| Compound | Symmetry | Theory | Result |
|---|---|---|---|
| IrAuZn2 | No. 65 | r²SCAN | elastic stiffness C44 94.7 GPa; elastic stiffness C55 70.9 GPa; elastic stiffness C66 87.8 GPa |
| Ba2RhPtBi4 | No. 38 | r2SCAN+rVV10 | elastic stiffness C44 22.8 GPa; elastic stiffness C55 19.5 GPa; elastic stiffness C66 22.6 GPa |
| Zr2CoPt | No. 38 | r²SCAN | elastic stiffness C11 208 GPa; elastic stiffness C12 125 GPa; elastic stiffness C13 136 GPa; elastic stiffness C22 190 GPa; elastic stiffness C23 116 GPa; elastic stiffness C33 238 GPa |
| Ba2Cu2USe5 | No. 12 | r2SCAN+rVV10 | elastic stiffness C46 3.3 GPa |
| Er2S3 | Pnma | r²SCAN | elastic stiffness C11 166 GPa; elastic stiffness C12 52.0 GPa; elastic stiffness C13 68.9 GPa; elastic stiffness C22 175 GPa; elastic stiffness C23 53.3 GPa; elastic stiffness C33 116 GPa |
| Ag2HgSiS4 | No. 31 | r²SCAN | elastic stiffness C44 12.9 GPa; elastic stiffness C55 14.8 GPa; elastic stiffness C66 13.5 GPa |
| Y3CuAl3Si2 | No. 189 | r²SCAN | elastic stiffness C11 149 GPa; elastic stiffness C12 59.7 GPa; elastic stiffness C13 60.4 GPa; elastic stiffness C33 177 GPa; elastic stiffness C44 90.4 GPa |
| SrMg4Ag5 | No. 123 | r²SCAN | elastic stiffness C11 61.3 GPa; elastic stiffness C12 56.7 GPa; elastic stiffness C13 49.3 GPa; elastic stiffness C33 91.2 GPa; elastic stiffness C44 30.6 GPa; elastic stiffness C66 47.1 GPa |
| IrPdSi2 | Pmc21 | r²SCAN | elastic stiffness C44 112 GPa; elastic stiffness C55 94.4 GPa; elastic stiffness C66 111 GPa |
| HgAsP | No. 2 | r2SCAN+rVV10 | elastic stiffness C24 2.4 GPa; elastic stiffness C25 -0.5 GPa; elastic stiffness C26 -9.1 GPa; elastic stiffness C34 -0.6 GPa; elastic stiffness C35 -0.9 GPa; elastic stiffness C36 14.7 GPa |
| AgS4 | C2/m | r2SCAN+rVV10 | elastic stiffness C46 -0.5 GPa |
| LiCrGe2O6 | C2/c | r2SCAN+U | elastic stiffness C11 182 GPa; elastic stiffness C12 89.7 GPa; elastic stiffness C13 99.8 GPa; elastic stiffness C22 156 GPa; elastic stiffness C23 70.3 GPa; elastic stiffness C33 213 GPa |